1. diamond cubic Si (space group Fd-3m), N on Si's site next to interstitial F, charge 0, C1 but nearly Cs symmetry, local vibrational mode: the 2nd highest of 3: DFT (r2SCAN) harmonic vibrational frequency 689 cm⁻¹, vibrational wavenumber in the harmonic approximation using a cell with 64 sites and a single k point 678 cm⁻¹, harmonic wavenumber after ¹⁴N → ¹⁵N isotopic substitution at the defect N atom 671 cm⁻¹
2. amorphous In-Zn oxide (In:Zn = 1:3), In atom (with a share of the trapped electrons; neighbours O at 2.17, 2.22, 2.26 and 2.49 Å; nearest metal Zn at 3.07 Å; 3.99 Å from the defect) at interstitial H (charge -1; as a hydroxyl; nearest metals Zn at 2.2 Å, In at 2.4 Å, Zn at 2.5 Å, In at 2.6 Å and Zn at 2.6 Å): LAK on r2SCAN geometries (remark: such values missed their lab check, which had only other elements; a learned potential made the glass; it may ionize in a larger cell; metals trap two of the electrons, and in HSE06 such forms are almost never as stable as charge +1; includes a lasting rearrangement of the glass; the sign means little, as η is near 1) ¹¹⁵In quadrupole coupling C_Q (eQV_zz/h) -148 MHz, electric field gradient asymmetry parameter 0.92
3. the gas-phase reaction SeH2 + NH3 → SeH(NH2) + H2: CCSD(T)//PBE0-D3(BJ) (remark: not checked against measurements) reaction enthalpy ΔH_r at T = 298 K 107.5 kJ/mol
4. the gas-phase reaction MoOBr4 → MoOBr3 + Br: a collision-limit estimate on ωB97M(2)//PBE0-D3(BJ) (remark: not checked against measurements) upper limit of log10 k∞ (k∞ in s⁻¹) at 200 °C 2.6, upper limit of log10 k∞ (k∞ in s⁻¹) at 300 °C 5.2, upper limit of log10 k∞ (k∞ in s⁻¹) at 400 °C 7.0
5. Ru substituting for one Ni atom at a depth of 3.3 Å in Ni/Si-terminated NiSi(010), axes b < a < c: rev-vdW-DF2 vertical position of Ru above the clean surface's outermost atoms -3.29 Å, Ru offset from the lattice site 0.05 Å, d_min(Ru–Si) 2.32 Å, d_min(Ru–Ni) 2.72 Å, Bader net atomic charge Q(Ru) -1.02 e, maximum host-atom displacement 0.10 Å
6. gaseous Hf(NH3), name: amminehafnium: CCSD(T)//ωB97X-D3(BJ) (remark: not checked against measurements; spin-contaminated) first vertical ionization energy 5.37 eV, adiabatic ionization potential 5.30 eV
7. gaseous WCl5(OMe2)⁻, triplet, anion of: pentachloro(dimethyl ether)tungsten: ωB97X-D3(BJ) zero-point vibrational energy (ZPVE) 2.424 eV
8. non-polar orthorhombic (Pbcn) HfO2 with Sn on 6.25% of the cation sites and uncompensated vacancies on 1.56% of the O sites, stress-free, one quasi-random Hf30Sn2O63 cell: DFT (r2SCAN) (remark: not checked against measurements) energy above the polar orthorhombic phase (Pca2_1) 11.5 meV per formula unit
9. anatase TiO2:Sr,F (1 Sr replacing Ti, 2 F replacing O, 8-formula-unit cell), lowest arrangement found, stress-free, space group P-42m, the ideal anatase cell's axes a ≤ b: r2SCAN+rVV10 (remark: not checked against measurements) unit-cell dimension a 3.788 Å, lattice parameter b 3.788 Å, unit-cell edge length c 10.514 Å, V_f.u. 37.71 Å³
10. HfZrO4 (space group Pc), C migration by the interstitial mechanism, an ordered alloy, path: the lowest for long-range travel along one line, charge +4: DFT (r2SCAN) (remark: not checked against measurements) migration energy ΔE_m 1.07 eV
11. amorphous InGaZnO4, Ga atom (neighbours O at 1.95, 1.97, 2.05, 2.07 and 2.07 Å; H at 1.70 Å; nearest metal Ga at 3.02 Å; 1.7 Å from the defect) at interstitial H (charge -1; as H on metal; nearest metals Ga at 1.7 Å, Zn at 1.8 Å, Ga at 2.9 Å, Zn at 2.9 Å and Ga at 3.2 Å): HSE06 ΔSCF on r2SCAN geometries (remark: not checked against measurements; a learned potential made the glass; usually not the lowest form at this charge; without the cell's charged background, about 0.2 eV higher per unit of positive charge) core-electron binding energy shift ΔCEBE of Ga 2p from the Ga mean in the defect-free film -0.34 eV
12. reaction SiF3(NH2)(g) + e⁻ → SiF2(NH2)(g) + F⁻(g): CCSD(T)//ωB97X-D3(BJ) (remark: not checked against measurements) E_th (thermochemical, 0 K) 3.75 eV
13. the reaction SiHOCH3* → CH3O* + SiH* on Si-terminated HfSi(210) (axes b < c < a): r2SCAN+rVV10//rev-vdW-DF2 (remark: not checked against measurements) energy of reaction with all species adsorbed separately 0.23 eV
14. wurtzite-type AlN with boron substituted on 8.33% and gadolinium on 8.33% of the cation sites, stress-free, one quasi-random Al40B4Gd4N48 cell, single domain: DFT-PBEsol (remark: not checked against measurements) piezoelectric tensor component e33 1.79 C m⁻², piezoelectric tensor component e31 -0.41 C m⁻², piezoelectric tensor component e15 -0.34 C m⁻², e31,f -1.09 C m⁻²
15. the reaction Ir(CH2CHCH2)3* + O* → Ir(CH2CHCH2)2* + CH2CH(CH2)O* on Ir(111): harmonic transition-state theory on r2SCAN+rVV10//rev-vdW-DF2 (remark: the same calculation in rev-vdW-DF2 missed its lab check on barriers; only an estimate, as no saddle converged) log10 of the forward rate constant in s⁻¹ at 200 °C, per site at unit coverages 7.2, log10 of the forward rate constant in s⁻¹ at 300 °C, per site at unit coverages 8.0, log10 of the forward rate constant in s⁻¹ at 400 °C, per site at unit coverages 8.6, lg(k_rev/s⁻¹) at 300 °C, site-normalised, unit coverages -17.1
16. beta-Si3N4 (0001) with 6.0 OH and 6.0 NH groups per nm², reaction N-H* + HfCl4 → N-HfCl3* + HCl, 1.50 nm² cell: ωB97M-V//r2SCAN+rVV10 (remark: r2SCAN+rVV10 missed its lab check on barriers; a higher saddle may lie on the way; a lower path may exist; includes a surface proton's move; other bonds change too; the slab has a lower form) activation barrier from the adsorbed state 2.67 eV
17. brookite TiO2 with 4 In for Ti and 2 O vacancies in 8 formula units, lowest arrangement found, stress-free, space group P1: HSE06 on r2SCAN+rVV10 geometries (remark: not checked against measurements; the brookite cell is probably only metastable; the brookite cell is partly reconstructed; the brookite cell's phonons weren't tested) calculated energy band gap 4.56 eV
18. α-TeO2 (space group #92), tantalum dopant on a tellurium site: r2SCAN with HSE06 band edges (remark: such peaks were too low in GaN; this method missed its lab check on levels) peak photon energy emitted if hole capture by the -1 charge state is radiative 1.62 eV
19. bilayer of a-HfO2 on top of a-In3GaZn2O8, O vacancy with added H (charge +1; 0.4 Å into the amorphous HfO2 from the interface; nearest its centre are H at 0.0 Å, O at 1.0 Å and O at 1.8 Å) in a stack: PBEsol on HSE06 geometries (remark: atoms' shifts narrowly missed their lab check; one small model of the interface; atoms move off their sites; the passivant doesn't stay bonded at the defect) initial-state contribution to the defect-induced O 1s binding-energy shift of an atom 1.0 Å from the defect's center 1.33 eV, initial-state contribution to the defect-induced O 1s binding-energy shift of an atom 1.8 Å from the defect's center 0.21 eV, initial-state contribution to the defect-induced O 1s binding-energy shift of an atom 2.2 Å from the defect's center 0.21 eV, initial-state contribution to the defect-induced Hf 4f binding-energy shift of an atom 2.3 Å from the defect's center 0.39 eV, initial-state contribution to the defect-induced Zn 2p binding-energy shift of an atom 2.4 Å from the defect's center 0.28 eV, initial-state contribution to the defect-induced O 1s binding-energy shift of an atom 2.5 Å from the defect's center 0.13 eV
20. Ti (space group P63/mmc), O trapped at a vacancy, vacancies in equilibrium, under 1 bar each of H2O and H2, if no compound forms: r2SCAN+rVV10 on rescaled r2SCAN geometries (remark: not checked against measurements; a site further from the vacancy may bind it more; beyond the dilute limit, so only a formal value) log₁₀ solubility of O (O/host atomic ratio) at 100 °C 18.0, log₁₀ solubility of O (O/host atomic ratio) at 400 °C 9.4, log₁₀ solubility of O (O/host atomic ratio) at 800 °C 5.5
21. h-BN, vacancy–vacancy complex (V_B–V_N), at the measured lattice, charge -1, spin 1/2, about C2v symmetry, nucleus: B with 3 N at 1.43 to 1.45 Å, 3.78 Å from the atom with the most spin, mean of 2 alike: hybrid DFT (HSE06) nuclear quadrupole coupling constant of ¹¹B 3.69 MHz, asymmetry parameter η 0.10, ∫(ρ↑ − ρ↓) dV over the atom's Voronoi cell 0.001 electrons, N_p↑ − N_p↓ in the atom's PAW sphere 0.001 electrons
22. EtCp* → cyclo[C(CH2CH2)CHCHCHCH]* + H* on Mo(110): rev-vdW-DF2 C-H separation at the saddle point for the dissociating bond 1.56 Å, modulus of the imaginary harmonic frequency of the transition structure on a rigid slab 1029 cm⁻¹, q_Bader(ads) at the TS -1.25 e, change in forward activation energy on including zero-point energy -0.19 eV
23. gaseous SnCl3(NC4H8), name: trichloro(pyrrolidino)tin: ωB97M-V//ωB97X-D3(BJ) N 2p character of the vertically ionized orbital 69 %, H 1s character of the vertically ionized orbital 15 %, C 2p character of the vertically ionized orbital 6 %, Cl 3p character of the vertically ionized orbital 4 %, root-mean-square orbital radius r_rms of the electron removed by vertical ionization 1.6 Å
24. free-standing (110) film of 14 cation layers cut from zinc blende (F-43m) ZnO, indexed on a 4.5 × 4.5 × 4.5 Å cell, bare: r2SCAN+rVV10 (remark: not checked against measurements) effective coordination number (ECN) in cation layer 7 from the surface, top and bottom averaged 4.0
25. gaseous WBr4: r2SCAN-D4//PBE0-D3(BJ) energy of the broken-symmetry singlet relative to the triplet 35.3 kJ/mol
26. α-cristobalite SiO2(101) (4.9 single silanols per nm²) with adsorbed TiI4, coverage 0.61 per nm², intact: r2SCAN+rVV10 Bader charge on the adsorbate (net, positive for electron loss) 0.05 e, ΔE_vac on adsorption 0.27 eV
27. wurtzite-type AlN with magnesium substituted on 12.5% and silicon on 12.5% of the cation sites, stress-free, one quasi-random Al36Mg6Si6N48 cell: r2SCAN+rVV10 effective number of nearest neighbors of N 3.8, average first-shell bond length of N 1.875 Å
28. Cl-loss channel forming NbOCl2⁻ in DEA to gaseous NbOCl3: r2SCAN-D4//ωB97X-D3(BJ) (remark: not checked against measurements; a ground state's spin is unsure) E_th (thermochemical, 0 K) 2.59 eV
29. CoSi (space group P213), Ir on Co's site: RPBE (remark: not checked against measurements) formation energy relative to the most stable Ir site in the extreme Co-rich limit, where a native defect has zero formation energy 0.00 eV, formation energy relative to the most stable Ir site in the extreme Si-rich limit, where a native defect has zero formation energy 0.00 eV, formation energy above that of the most favorable Ir site, for chemical potentials at the middle of their allowed range 0.00 eV
30. GaEt3 adsorbed on a free monolayer of MoS2, coverage 0.72 per nm², intact: r2SCAN+rVV10 (remark: not checked against measurements) electronic adsorption energy ΔE_ads, exothermic negative -0.72 eV
31. cubic Al (space group #225), freestanding 0.69-nm-thick (111)-oriented thin film, 3 atomic layers, with 7.3 Cl atoms/nm² adsorbed in an ordered layer on the top face: DFT (r2SCAN) (remark: not checked against measurements; partly reconstructed from the ideal cut; the adsorbed atoms are so close that they probably repel and overlap) [E(slab + n Cl) − E(slab) − (n/2) E(Cl2)]/n without ZPE -1.61 eV
32. reaction NbCl5(g) + 2 SiCl4(g) + 13/2 H2(g) → NbSi2(s) + 13 HCl(g): rev-vdW-DF2 (remark: this method missed its lab check, putting depositions too far uphill) reaction energy (electronic) 7.81 eV, ΔG at 200 °C with each gas at 1 bar 5.20 eV, ΔG at 300 °C with each gas at 1 bar 4.65 eV, ΔG at 400 °C with each gas at 1 bar 4.11 eV